{"formula": "ScTiN", "sg": "R-3m, rhombohedral", "xc": "r²SCAN", "remark": "the magnetic order is undecided", "largest atomic moment [μB]": 0.23, "magnetisation [T]": 0.00, "size of the spin polarisation at Fermi level [%]": 0.00, "lead of parallel spins over the best other order [meV per magnetic atom]": -2.1}
{"formula": "Gd7Cu16TaO32", "sg": "P1, triclinic", "xc": "r2SCAN+U", "largest atomic moment [μB]": 6.89, "magnetisation [T]": 0.00, "lead of parallel spins over the best other order [meV per magnetic atom]": -7}